With revTPSS, we obtain for orthorhombic SrAg [Cmcm, No. 63] a formation energy of -0.20 eV atom⁻¹.

With r2SCAN meta-GGA, we obtain for tetragonal KMgP [P4/nmm, No. 129] a total magnetic moment per atom of 0.00 Bohr magnetons per atom.

Calculations on orthorhombic NaLaSiO4 [Pnma, No. 62] with HSE06 hybrid DFT yield a computed min. direct gap of 6.06 eV.

Calculations on monoclinic BaBi2O4 [C2/m, No. 12] with HSE06+D3 yield an ω_max(Γ) in HSE06 without LO-TO splitting of 685 cm⁻¹, a HSE06 Raman efficiency of the most intense line above 50 cm⁻¹ of 492.3 10⁻⁹ per cm and steradian, a fraction of the total integrated Raman intensity in the strongest peak (HSE06) of 29 % and a sum of HSE06 scattering efficiencies of all Raman peaks above 50 cm⁻¹ excluding longitudinal optical phonons of 1718.0 10⁻⁹ per cm and steradian.

With r2SCAN+rVV10, we obtain for Zr3Cu2O [P4132] (remark: the magnetic order is undecided) a maximum local moment m_max of 0.05 μ_B, a saturation magnetization of 0.05 T, a magnitude of the spin polarization at the Fermi level of 8 % and a FM stabilisation energy against the most favourable competing order of 1 meV per magnetic atom.

With r2SCAN+rVV10, we obtain for orthorhombic Mn3FeGe2 [Amm2, No. 38] a total magnetic moment per atom of 0.00 Bohr magnetons per atom.

Calculations on Mg3ZnSe4 [Pmn21] with r2SCANh yield an electronic part of the relative permittivity (ε_el) of 4.53, a lowest optical phonon frequency ω_opt(Γ) of 55 cm⁻¹ and an ω_max(Γ) with LO–TO splitting of 338 cm⁻¹.

With r2SCAN meta-GGA, we obtain for the (001) surface plane of tetragonal thorium monoselenide (ThSe) [P4/nmm, No. 129] a workfunction of 2.62 eV.